First-principles data

* O_i near the a-ZrO$_2$/a-Al$_2$O$_3$ interface, located 0.2 Å from interface 2 within a-Al$_2$O$_3$, at q = 0 bonded to 1 Al + 1 O + 2 Zr, at q = -2 bonded to 1 Al + 2 Zr: hybrid DFT (HSE06) (remark: one site in one model; shallow levels aren't counted) stable charge with the Fermi level at the VBM of amorphous ZrO2 0.00 e, stable charge with the Fermi level at the CBM of amorphous ZrO2 -2 e
* aminated (001) surface of monoclinic HfO$_2$ with 3.8 bridging NH$_2$ and 3.8 bridging OH groups per nm², intact adsorbed EtOH, surface coverage 0.95 nm⁻²: r²SCAN on r²SCAN+rVV10 geometries (remark: the surface is metastable, as it has a lower form) shift of the vacuum level by the adsorbate (relative to the adsorbate-free surface) -0.59 eV
* the aqueous cleavage of the Si-Si bond of Si(OH)2-Si on an edge of a ten-atom cage cut from silicon and capped with H, as on a (100) face (a cluster model of silicon) by F⁻ with NH4⁺, 3 further explicit waters, etchant at 1 mol/L, its parts already together, associative path: LC-ωPBE-D3(BJ)/SMD//B3LYP-D4 (remark: this method missed its lab check) Gibbs energy of the reactant complex relative to the separated reactants (25 °C) 8.4 kJ/mol, Gibbs energy of the first transition state relative to the separated reactants (Si-F forms, 25 °C) 39.4 kJ/mol, Gibbs energy of the first intermediate relative to the separated reactants (adduct, 25 °C) 33.2 kJ/mol, Gibbs energy of the second transition state relative to the separated reactants (Si-Si breaks, 25 °C) 51.2 kJ/mol, Gibbs energy of the second intermediate relative to the separated reactants (with the bond broken and a new group on the center, 25 °C) 39.0 kJ/mol, Gibbs energy of the third transition state relative to the separated reactants (H transfer, 25 °C) 45.6 kJ/mol
* reaction [Sb(OH)$_6$]⁻(aq) + C$_6$H$_8$O$_7$(aq) ⇌ [Sb(C$_6$H$_5$O$_7$)(OH)$_3$]⁻(aq) + 3 H$_2$O, ligand, in any protonation state: citrate: PBE0-D3(BJ)/SMD//B3LYP-D4 with 12 explicit outer waters (remark: not checked against measurements, and ωB97M-V/SMD's mean absolute error on binding constants is 2.5 log units) log10 of the equilibrium constant at 25 °C 9.2
* NH$_3$(ads) → NH$_2$(ads) + H(ads) on Mo(321) at a C$_6$H$_6$ precoverage of 1.2 nm⁻², lateral cell area: 1.67 nm²: r²SCAN+rVV10//rev-vdW-DF2 (remark: the same calculation in rev-vdW-DF2 missed its lab check on clean surfaces' barriers; the clean surface's cell may differ in width) energy of the transition state less that on the clean surface, both relative to the gas 0.07 eV
* ordered Hf$_{0.5}$Zr$_{0.5}$O$_2$ (Pc), Al–W defect pair (Al$_\text{Zr}$–W$_\text{Hf}$), polar orthorhombic phase, Hf and Zr in alternate (001) planes, charge 0, spin 1/2, about C1 symmetry, nucleus: W with 7 O at 1.91 to 2.25 Å, part of the defect and with the most spin: PBEsol on HSE06 geometries (remark: transition-metal guests' couplings missed their lab check; the orbital term is left out, and may be large; the isotropic part lacks core polarization) axial ¹⁸³W hyperfine coupling b (A∥ = a + 2b) -32.8 MHz
* hydroxylated α-Al$_2$O$_3$(0001) with a bridging OH density of 15.3 nm⁻², band of the antisymmetric Mo-Cl stretch of Cl bonded to Mo (2 modes per cell) at the reacting site before the step O-MoCl4* + H2O → O-MoCl3(OH)* + HCl (earlier: MoCl5 binds at O-H and loses Cl as HCl), A$_{cell}$ = 1.4 nm²: DFT-PBEsol (remark: such values missed their lab check in r2SCAN+rVV10; less sure, as it couples to atoms that were held) harmonic wavenumber (intensity-weighted mean) 382 cm-1
* a-GaZnO (Ga:Zn = 1:5), O atom (of a hydroxyl; neighbours Zn at 1.99 Å (which has 4 O), Zn at 1.99 Å (4 O), Zn at 2.03 Å (4 O); H at 0.966 Å; 0.97 Å from the defect) at an O vacancy holding two H (charge +2; as one H on metal and a hydroxyl; the missing O was bonded to 2 Ga and 1 Zn; nearest metals Ga at 1.7 Å, Zn at 2.0 Å, Ga at 2.9 Å, Zn at 3.0 Å and Ga at 3.3 Å): r²SCAN ΔSCF (remark: a learned potential made the glass; without the cell's charged background, about 0.2 eV higher per unit of positive charge) core-level O 1s binding-energy shift (relative to its element's mean in the defect-free film) 2.07 eV
* conversion of adsorbed CH$_3$CCH and adsorbed oxygen into adsorbed CH$_2$CCH and adsorbed OH on Ir(100): harmonic transition-state theory on rev-vdW-DF2 (remark: this method missed its lab check on barriers) log10 of the forward rate constant in s⁻¹ (200 °C, per site at unit coverages) 2.5, log10 of the forward rate constant in s⁻¹ (300 °C, per site at unit coverages) 4.2, log10 of the forward rate constant in s⁻¹ (400 °C, per site at unit coverages) 5.5, log10 of the backward rate constant in s⁻¹ (300 °C, per site at unit coverages) 3.3
* 4H-SiC(0001) with a single hydrogen atom chemisorbed on each first-layer Si atom, etch step (*C)Si(OH)3 + H2O(g) → *CH + Si(OH)4(g) (H2O breaking the last Si-C back bond; once the site has reacted with 2 H2O), 0.98 nm² slab model: transition-state theory on RPBE//r²SCAN+rVV10 (remark: r2SCAN+rVV10 missed its lab check on barriers; on the hexagonally stacked one of this polytype's two terraces) log10 of the rate of crossing the barrier in s⁻¹ (from the gas at 1 Torr, per free site, 25 °C) -21.9, log10 of the rate of crossing the barrier in s⁻¹ (from the gas at 1 Torr, per free site, 250 °C) -11.6, log10 of the rate of crossing the barrier in s⁻¹ (from the gas at 1 Torr, per free site, 600 °C) -6.0, log10 of the rate constant of crossing the barrier in s⁻¹ (from the adsorbed state, 25 °C) -13.8
* clean monoclinic WO$_3$(001), ordered monolayer of the carboxylic acid C7H5F9O2 (R-COOH → RCOO* + H*, R = 1H,1H,2H,2H-perfluorohexyl, H* on a surface anion), molecular coverage 1.84 nm⁻², 1 per periodic cell: BEEF-vdW on rev-vdW-DF2 geometries (remark: this kind of calculation missed its lab check; such changes were mostly too negative; protons moved, so the layer isn't quite the equation's product) change in work function on coating (the step in the vacuum level, with no band bending) -1.06 eV
* Ge(100)-(2×1), with one Cl on each dimer atom, after adsorbing 1.6 O per nm², removal of one surface atom as GeO(g), 1.28 nm² cell: HSE06//r²SCAN+rVV10 (remark: not checked against measurements; a rebuilt layer, which a real surface needn't reach; an upper bound) removal energy (at the easiest site found, with any ligands taken from the surface) 3.58 eV
* monolayer MoS$_2$ containing F_S substitutional defects at 1.4 nm⁻², recoil ejection of MoF from the surface, outward-normal kick to the whole MoF group incl. shared ligands, 5 Mo-S and 2 F-Mo bonds to the surface, Mo 1.58 Å below the highest atom, 1.40 nm² cell, 0 K: r²SCAN molecular dynamics (remark: not checked against measurements) outward kinetic energy left to the MoF once it has escaped (estimated after a recoil of 15.72 eV) 0.18 eV, outward kinetic energy left to the MoF once it has escaped (estimated after a recoil of 16.58 eV) 0.55 eV
* amorphous In2O3, In atom (neighbours O at 2.15, 2.18, 2.24 and 2.25 Å; H at 1.74 Å; nearest metal In at 3.18 Å; 1.74 Å from the defect) at two interstitial H from a split H2 (charge 0; as one H on metal and a hydroxyl; the metals nearest to either H are In at 1.7 Å, In at 2.7 Å, In at 2.8 Å, In at 2.9 Å and In at 3.2 Å): HSE06 on r²SCAN geometries (remark: such values missed their lab check, which had only other elements; a learned potential made the glass; includes a lasting rearrangement of the glass) quadrupole coupling C_Q of ¹¹⁵In -407 MHz, field-gradient asymmetry η 0.57
* cadmium telluride (CdTe), Sb-on-Cd substitution (Sb$_\text{Cd}$): DD-RSH-CAM (remark: a charge may not be stable; a lower state may be missing; a further charge may be stable) highest stable charge 2 e
* clean m-ZrO$_2$($\bar{1}$11), C atom (bonded to 3 H and O) of intact adsorbed SiMe3(OMe), surface coverage 0.75 nm⁻²: HSE06 ΔSCF on r²SCAN+rVV10 geometries (remark: its lab check passed, but had no case like this; at best metastable, as a reacted form is lower) core-level C 1s binding energy (from the vacuum level of the adsorbate-free surface, calibrated to one measured line) 291.96 eV